formula & space group & theory & V/N [Å3/atom] \\
\hline
triclinic ZnTlAlSeS$_{2}$Te & P1 & PET-OMat-S (machine-learned potential) & 26.9 \\